First-principles data

Formula	Symmetry	Case	Method	Remark	Mean electron effective mass [m_e]	lab value
PbCaTi2O6	I-42m	-	PBE	doubtful	0.86	-
BNbO₄	I4₁/amd	-	PBE	doubtful	5.90	-
InAl3O6	R3	-	PBE	-	0.38	-
ZrGeSi₄N₈	Pm	-	LDA	-	0.77	-
Sc₂Al₃In₃O₁₂	R3	-	PBEsol	-	0.34	-
indium monoselenide	R3m	2D slab, 1 layer thick	PBEsol+D3	-	0.17	-
ZrSn2GeO8	I-4	-	PBE	-	0.27	-
Ga₄TeSeS₂	Pm	-	PBEsol	-	0.32	-
CsYHgSe₃	Cmcm	-	PBEsol	-	0.21	-
LaYZr₂O₇	Imma	-	LAK	-	0.86	-
WMoSe₂Te₂	Pm	-	LDA	doubtful	0.55	-
3R-MoS2	R3m	-	LAK	doubtful	0.68	MoS2 (P63/mmc): electron mass = 0.85 m_e (approximate, electron-doped surface layer, density of order 1e13 cm-2, ARPES)
Pb₅S₄Te	R3̄m	-	optB86b-vdW	doubtful	0.15	-
Mg₂BrCl₃	Cm	-	PBE+D3(BJ)	-	0.35	-
MgZnIn₄S₈	F4̄3m	-	PBE	-	0.13	-
W₂SeTe₃	Pmm2	-	rev-vdW-DF2	-	0.48	-